Calculated properties

transition-state theory on optB88-vdW//r2SCAN+rVV10 run on amorphous SiO2 with 4.1×10¹⁴ OH/cm², MoO2Cl2 adsorbed on a full inhibitor layer of 2,2,6,6-tetramethyl-3,5-heptanedione (enol) (bound by Hthd + OH* → C11H19O2* + H2O; 1.4 per nm²), in-plane cell area 1.45 nm² (remark: not checked against measurements; one patch of a glass that a learned potential made; the reference layer relaxed to a lower form; the slab has a lower form; with estimated vibrations) finished: activation energy of non-dissociative desorption at 400 °C (Arrhenius) = 0.67 eV, log10(k_des/s⁻¹) for molecular desorption at 250 °C = 11.1, log10(k_des/s⁻¹) for molecular desorption at 400 °C = 12.6
transition-state theory on r2SCAN+rVV10 run on a-Si3N4 surface bearing 4.3 NH2 groups and 4.3 NH groups per nm², MoO2Cl2 adsorbed on a full inhibitor layer of hexafluoroacetylacetone (enol) (bound by Hhfac + NH2* → C5HO2F6* + NH3; 1.7 per nm²), less one molecule per cell,, in-plane cell area 1.16 nm² (remark: not checked against measurements; one patch of a glass that a learned potential made; the slab has a lower form; with estimated vibrations) finished: activation energy of non-dissociative desorption at 400 °C (Arrhenius) = 1.06 eV, lg(A/s⁻¹) for desorption of the undissociated molecule, T = 400 °C = 17.3, log10(k_des/s⁻¹) for molecular desorption at 250 °C = 7.1, log10(k_des/s⁻¹) for molecular desorption at 400 °C = 9.4, log10(k_des/s⁻¹) for molecular desorption at 550 °C = 10.8